Computed values

crystal & space group & system & theory & result \\
\hline
TaW2Mo2C5 & P-6m2 & - & rSCAN & density of states within about 0.4 eV of the Fermi level 0.290 states/eV per atom; energy relative to the P3m1 order with 7% unlike pairs 0.000 meV/atom \\
cubic perovskite MgRbF₃ & Pm-3m, No. 221 & - & PBE & volume 14.0 Å³/atom \\
molybdenum rhenium sulfide (Mo₃ReS₈) & P-6m2, No. 187 & ε_[11-20] = -1%, uniaxial & PBE+D3(BJ) & density of states within about 0.4 eV of the Fermi level 0.248 states/eV per atom; energy relative to the unstrained cell 1.006 meV/atom; uniaxial stress, positive in tension -1.857 GPa \\
GeSi₂N₄ & P2₁/m, No. 11 & - & GFN1-xTB (tight binding) & hole mass (harmonic mean over directions) 2.071 m_e \\